ωB97M-V//r2SCAN+rVV10 gives the ligand transfer F* + Si(CH3)4 → CH3* + SiF(CH3)3, which hands CH3 to a top La atom (originally bonded to 9 F) on LaF3(0001) (1.33 nm² cell) (remark: not checked against measurements; other bonds change too) a reaction energy (from the separated reactants to the separated products) of 1.35 eV and a reaction energy (from the separated reactants to the adsorbed products, before desorption) of 1.30 eV.

r2SCAN+rVV10//rev-vdW-DF2 predicts that the conversion of acac* and O* into CH3C(O)CHC(CH2)O* and OH* over Rh(211) (acac: acetylacetonate) (remark: not checked against measurements; the slab's lower magnetic state isn't used) has a reaction energy (each species adsorbed separately) of -0.44 eV.

optB88-vdW//r2SCAN+rVV10 predicts that the reaction HfCp(NMe2)3 → C11H22HfN3* + H* (by C-H scission; HfCp(NMe2)3 = (cyclopentadienyl)tris(dimethylamido)hafnium) at a full inhibitor layer of bis(dimethylamino)dimethylsilane (bound by SiMe2(NMe2)2 → SiC4H12N* + C2H6N*; 1.3 per nm²), less one molecule per cell, on clean (110) facet of W (1.48 nm² of surface per supercell) (remark: not checked against measurements) has a reaction energy (from the separated reactants to the adsorbed products) of -2.04 eV.

rev-vdW-DF2 gives the elementary step CH3NC(CH3)NC* + O* → CH2NC(CH3)NC* + OH* on Ni(111) (remark: not checked against measurements) a reaction energy (each species adsorbed separately) of 0.28 eV.

rev-vdW-DF2//r2SCAN+rVV10 predicts that the reaction aniline → NHPh* + H* (by N-H scission, with the H going to the surface's O) on Mo(110)-(2×1)-O (0.5 ML, threefold hollow sites) (1.12 nm² of surface per supercell) (remark: not checked against measurements) has a reaction energy (from the separated reactants to the adsorbed products, with the surface annealed) of -0.76 eV.

HSE06-D3(BJ)//r2SCAN+rVV10 gives the reaction O-H* + Si2Cl6 → O-Si(SiCl3)Cl2* + HCl (first ligand exchange; SiCl3 = trichlorosilyl) on hydroxylated α-Al2O3(0001), with 15.3 bridging OH per nm² (1.37 nm² cell) (remark: not checked against measurements; other bonds change too) a reaction energy (from the separated reactants to the separated products) of -0.79 eV, a reaction energy (from the separated reactants to the adsorbed products, before desorption) of -1.52 eV and a desorption energy of the gaseous product of 0.73 eV.

optB88-vdW//rev-vdW-DF2 gives the loss of one H atom from adsorbed CH3C to the Ru(10-11) surface, leaving CH2C* and H* (remark: not checked against measurements) a reaction energy (each species adsorbed separately) of 0.12 eV.

r2SCAN+rVV10//rev-vdW-DF2 predicts that the reaction cyclo[C(CH2CH3)CH2CH2CHCH]* → EtCpH* + H* on Ni-terminated δ-Ni2Si(100) (axes b < a < c) (EtCpH: 1-ethylcyclopentadiene) (remark: not checked against measurements) has a reaction energy (each species adsorbed separately) of -0.29 eV.

r2SCAN+rVV10 predicts that the reaction Mo(CO)5* + H2 → Mo(CO)4(H2)* + CO on hydroxylated monoclinic ZrO2(-111), with 4.5 bridging OH per nm², carrying the product of Mo(CO)6 → Mo(CO)5* + CO (1.33 nm² of surface per supercell) (remark: not checked against measurements) has a reaction energy (from the separated reactants to the adsorbed products) of 0.86 eV, a reaction energy (from the separated reactants to the separated products) of 1.11 eV and a desorption energy of the gaseous product of 0.25 eV.

RPBE//rev-vdW-DF2 predicts that the surface dissociation step CH3Cl* + * → CH3* + Cl* on Al/Rh-terminated RhAl(110) (remark: not checked against measurements) has a reaction energy (each species adsorbed separately) of -0.82 eV.

RPBE//rev-vdW-DF2 gives the reaction N(CH3)2* → CH3NCH2* + H* on Mo/N-terminated β-Mo2N(001) (remark: not checked against measurements) a reaction energy (each species adsorbed separately) of -0.36 eV.

optB88-vdW//rev-vdW-DF2 gives the reaction Co(iPr-amd)* → Co* + iPr-amd* on Al/Co-terminated CoAl(110) (iPr-amd: N,N'-diisopropylacetamidinate) (remark: this method puts whole depositions too far uphill; the program warned about an electronic state) a reaction energy (each species adsorbed separately) of 0.06 eV.

rev-vdW-DF2 gives SiCl2CH3(a) → CH3(a) + SiCl2(a) at the Si-terminated NiSi2(111) surface (remark: not checked against measurements) a reaction energy (each species adsorbed separately) of 0.19 eV.

RPBE//rev-vdW-DF2 gives PO* → O* + P* on Ir(111) (remark: not checked against measurements) a reaction energy (each species adsorbed separately) of 0.59 eV.

r2SCAN on r2SCAN+rVV10 geometries predicts that the reaction Si-O + HCl → Si-Cl + H-O of one molecule with one Si-O bond in amorphous SiO2 with one OH group per six Si atoms (Si36O75H6 model) (one site picked for a low-lying product, d(Si–O) = 1.61 Å, ∠Si–O–Si = 141°, attacked Si bound to 4 O, leaving O to 2 Si) (remark: the same calculation in r2SCAN+rVV10 missed its lab check on reaction energies; the glass is a bond-switching model) has a reaction energy (from the free gas and the empty glass, negative if favourable) of 0.03 eV.

RPBE//rev-vdW-DF2 gives SiH2F(ads) → SiH2(ads) + F(ads) on Si-terminated Mo3Si(110) (remark: not checked against measurements) a reaction energy (each species adsorbed separately) of 0.05 eV.

rev-vdW-DF2//r2SCAN+rVV10 gives the reaction [C6H5N]H* + HfCl4 → [C6H5N]HfCl3* + HCl at a full inhibitor layer of aniline (bound by aniline → C6H6N* + H*; 1.4 per nm²) on SiO2 (amorphous, dried, strained exposed Si, 1.4 free OH/nm²) (1.45 nm² of surface per supercell) (remark: not checked against measurements; one patch of a glass that a learned potential made; the slab has a lower form) a reaction energy (from the separated reactants to the separated products) of 0.33 eV.

r2SCAN+rVV10 gives the reaction GeH2* → GeH* + H* (decomposition of an adsorbed fragment; the group's H moves to a surface Ge atom that is two bonds from its site) bridging the two atoms of one dimer (Ge and Ge) on otherwise clean Ge(001)-2×1 (2.56 nm² cell) (remark: not checked against measurements) a reaction energy of -0.12 eV.

ωB97M-V//r2SCAN+rVV10 gives the reaction O-H* + HfI4 → O-HfI3* + HI at a full inhibitor layer of bis(dimethylamino)dimethylsilane (bound by SiMe2(NMe2)2 + H* → SiC4H12N* + C2H7N; 1.7 per nm²), less one molecule per cell, on amorphous HfO2 with 6.7 OH/nm² (1.19 nm² of surface per supercell) (remark: not checked against measurements; one patch of a glass that a learned potential made; other bonds change too) a reaction energy (from the separated reactants to the adsorbed products) of -2.50 eV and a reaction energy (from the separated reactants to the separated products) of -2.04 eV.

HSE06-D3(BJ)//r2SCAN+rVV10 with a ωB97M-V cluster correction predicts that the etch step (*Si)SiF3 + F(g) → *Si• + SiF4(g) (F• breaking the last Si-Si back bond; once the site has reacted with 2 F2) on Si(111) with every top Si atom bearing a single F (periodic surface cell, 1.15 nm² in area) (remark: not checked against measurements; an adsorbed atom starts beneath the surface) has a reaction energy (from the separated reactants to the separated products) of -4.81 eV.

optB88-vdW//rev-vdW-DF2 predicts that the reaction MoOI2* → MoOI* + I* on Si-terminated hexagonal MoSi2(10-11) (remark: this method puts whole depositions too far uphill; the surface itself rearranges) has a reaction energy (each species adsorbed separately) of -0.05 eV.

rev-vdW-DF2 predicts that the reaction Nb(CH3NCH2)(N(CH3)2)4* → Nb(N(CH3)2)4* + CH3NCH2* on Si-terminated NbSi2(10-12) (remark: this method puts whole depositions too far uphill) has a reaction energy (each species adsorbed separately) of -1.29 eV.

rev-vdW-DF2//r2SCAN+rVV10 gives the reaction Mo(MeCp)(CO)2(NO) → Mo(MeCp)(CO)(NO)* + CO (Mo(MeCp)(CO)2(NO) = dicarbonyl(methylcyclopentadienyl)(nitrosyl)molybdenum) at a full inhibitor layer of acetic acid (bound by AcOH + NH2* → C2H3O2* + NH3; 4.3 per nm²) on a-Si3N4 with 4.3 NH2/nm² and 4.3 NH/nm² (1.16 nm² of surface per supercell) (remark: not checked against measurements; its edge-sharing tetrahedra may be unusually reactive; one patch of a glass that a learned potential made; the slab has a lower form) a reaction energy (from the separated reactants to the adsorbed products) of 1.36 eV and a reaction energy (from the separated reactants to the separated products) of 1.54 eV.

optB88-vdW//rev-vdW-DF2 predicts that the surface dissociation step AlH(CH3)2* + * → Al(CH3)2* + H* on Al/Ir-terminated IrAl(110) (remark: this method puts whole depositions too far uphill; a bond is so stretched that an adsorbate may be little more than its pieces) has a reaction energy (each species adsorbed separately) of 0.06 eV.